Computed values

Within RPBE on PBEsol geometries, Al substituting for Ru at the basal ⟨a⟩ edge dislocation in ruthenium metal [P6_3/mmc, hexagonal] (dislocation with 1/3⟨11-20⟩ Burgers vector on the (0001) slip plane, line parallel to ⟨1-100⟩, supercell length 9.3 Å per defect along the line) (remark: the same calculation in r2SCAN missed its lab check in other metals) is found to have a binding energy to the dislocation (positive = attractive) of 0.96 eV.
solid W(C2HF2N)(CO)5 (C2HF2N has SMILES [C-]#[N+]C(F)F) (molecular solid, P-1, 2 f.u. per primitive cell, assumed isostructural with the chromium analogue) was studied in rev-vdW-DF2 (remark: this method missed its lab check on differences between like compounds; melting and decomposition are ignored; this method overstates metal-organics' vapor pressures, on average over tenfold; a very soft mode may overstate the entropy and pressure; this functional's sublimation energies depend on the pseudopotentials), where its decadic logarithm of the saturation pressure p_sat in Pa at -50 °C equals -1.4, its decadic logarithm of the saturation pressure p_sat in Pa at 0 °C equals 2.4, its decadic logarithm of the saturation pressure p_sat in Pa at 25 °C equals 3.8, its decadic logarithm of the saturation pressure p_sat in Pa at 50 °C equals 5.0 and its T_subl at p_sat = 1 Torr equals 269 K.
HN(CH3)2 adsorbed on Si-terminated PtSi(011) (axes b < a < c) was studied in r²SCAN+rVV10//rev-vdW-DF2 (remark: the same calculation in rev-vdW-DF2 missed its lab check), where its binding energy to the surface (negative if bound) equals -1.93 eV and its formation energy taking CH4(g), NH3(g) and H2(g) as reference states equals 0.18 eV.
Within rev-vdW-DF2, CH3NCH2 adsorbed on the Si-terminated TiSi(210) surface (b < c < a) is found to have a smallest bond length between C of the adsorbate and Ti of the surface of 2.28 Å, a smallest bond length between H of the adsorbate and Ti of the surface of 2.11 Å, a smallest bond length between N of the adsorbate and Si of the surface of 1.87 Å, a smallest bond length between N of the adsorbate and Ti of the surface of 2.12 Å, a max. C-H bond length (adsorbate) of 1.13 Å and a max. C-N bond length (adsorbate) of 1.47 Å.